First-principles data

Within PET-MAD-S 1.6+D3(BJ) (machine-learned potential), delafossite YCuO2 (R-3m, rhombohedral) (-2% uniaxial strain along [11-20]) is found to have an E_strained − E_unstrained of 2.935 meV per atom and a uniaxial stress (+ tensile, − compressive) of -3.108 GPa.
Nb5Fe (P4/mmm) (+1.6% biaxial strain in the (001) plane) was studied in MACE-MPA-0 (machine-learned potential), where its E_strained − E_unstrained equals 7.528 meV per atom and its average of the two in-plane principal stresses (tension taken as positive) equals 4.313 GPa.
intermetallic SrCaPt3Zn (R3m, rhombohedral) (+1.5% uniaxial strain along [1-100]) was studied in MACE-MPA-0 (machine-learned potential), where its E_strained − E_unstrained equals 1.705 meV per atom and its uniaxial stress (+ tensile, − compressive) equals 1.834 GPa.
Within r2SCAN, the beryllium zinc sulfide BeZn3S4 (R3m, rhombohedral) (+2.4% uniaxial strain along [1-100]) is found to have an E_strained − E_unstrained of 3.346 meV per atom and a uniaxial stress (+ tensile, − compressive) of 2.445 GPa.
Mg3Cu2In (P4/mmm) (+1.5% biaxial strain in the (001) plane) was studied in PBEsol (remark: doubtful: the k-mesh, or the interpolation on it, may be too coarse), where its E_strained − E_unstrained equals 1.626 meV per atom and its average of the two in-plane principal stresses (tension taken as positive) equals -0.018 GPa.
Within Stillinger-Weber (force field), ordered Cd0.25Zn0.25Hg0.5S0.25Te0.75 (Amm2, orthorhombic) (-2.4% biaxial strain in the (001) plane) is found to have an E_strained − E_unstrained of 6.640 meV per atom and an average of the two in-plane principal stresses (tension taken as positive) of -1.485 GPa.
Within HSE06, Si5C3Ge2 (I-4m2, tetragonal) (-0.8% biaxial strain in the (001) plane) (remark: doubtful) is found to have an E_strained − E_unstrained of 1.001 meV per atom.
Within TM, Ga2AlNP2 (P3m1, trigonal) (+3% biaxial strain in the (0001) plane, other dimensions held) (remark: doubtful: the result may have an error that comes from the set-up or the analysis) is found to have an E_strained − E_unstrained of 24.06 meV per atom.
GaAl4AsSb4 (R3m) (+1.5% biaxial strain in the (0001) plane) was studied in r2SCAN, where its E_strained − E_unstrained equals 4.747 meV per atom and its average of the two in-plane principal stresses (tension taken as positive) equals 1.760 GPa.
the sodium lithium thallium iodide Na2LiTlI4 (Cmmm, orthorhombic) (+1% biaxial strain in the (010) plane, other dimensions held) was studied in PBEsol, where its E_strained − E_unstrained equals 0.834 meV per atom and its average of the two in-plane principal stresses (tension taken as positive) equals 0.433 GPa.
the indium tantalum oxide InTaO4 (Cmmm, orthorhombic) (+1.5% shear strain between [010] and [100]) was studied in BLYP, where its E_strained − E_unstrained equals 0.242 meV per atom and its shear stress equals 0.402 GPa.
Within HSE12s, NbCoGa2 (P4/mmm) (-1% uniaxial strain along [100]) (remark: doubtful) is found to have an E_strained − E_unstrained of 0.899 meV per atom and a uniaxial stress (+ tensile, − compressive) of -1.763 GPa.
Within r2SCAN, zinc blende Si0.5Ge0.5 (F-43m, cubic) (+1.5% biaxial strain in the (111) plane) is found to have an E_strained − E_unstrained of 5.836 meV per atom and an average of the two in-plane principal stresses (tension taken as positive) of 2.960 GPa.
stannite-type Cu2ZnSiTe4 (+1.5% uniaxial strain along [110]) was studied in PET-OMAD-S (machine-learned potential), where its E_strained − E_unstrained equals 1.165 meV per atom and its uniaxial stress (+ tensile, − compressive) equals 0.949 GPa.
cooperite (PtS) (+1.5% shear strain between [110] and [001]) was studied in PET-MAD-S 1.6 (machine-learned potential), where its E_strained − E_unstrained equals 0.319 meV per atom and its shear stress equals 0.363 GPa.
Within HSE06+D3(BJ), beta-As2Te3 (-4.5% uniaxial strain along [0001]) is found to have an E_strained − E_unstrained of 10.48 meV per atom and a uniaxial stress (+ tensile, − compressive) of -2.698 GPa.